{"compound": "W3MoS4O4", "space_group": "Pm", "method": "rVV10", "calculated band gap [eV]": 0.7}
{"compound": "Sn5SSe4", "space_group": "#12", "system": "on the lattice of Pb5SSe4", "method": "GAM", "calculated band gap [eV]": 0.2}
{"compound": "V6PtSi", "space_group": "#200", "method": "HSE", "calculated band gap [eV]": 0.0}
{"compound": "Hf2ZrS2Se4", "space_group": "#12", "system": "-1% biaxial strain in the (001) plane", "method": "mBJ", "calculated band gap [eV]": 1.0}
{"compound": "CdMgZn3STe4", "space_group": "#8", "method": "HSE", "calculated band gap [eV]": 2.1}
{"compound": "CdGa2Se3Te", "space_group": "#1", "method": "HSE", "calculated band gap [eV]": 2.1}
{"compound": "BaAg2GaSn", "space_group": "Imm2", "method": "r²SCAN+SOC", "calculated band gap [eV]": 0.0}
{"compound": "CsNa2Au3Bi2", "space_group": "#166", "method": "LDA (VWN)", "remark": "doubtful: the gap is so narrow that the bands may be crossed or inverted", "calculated band gap [eV]": 0.1}